{"formula": "AlAs3PSb3", "sg": "Pm", "xc": "DFT-PBE", "lowest q = 0 optical phonon frequency ν_opt (minus sign if imaginary) [cm⁻¹]": 44.77}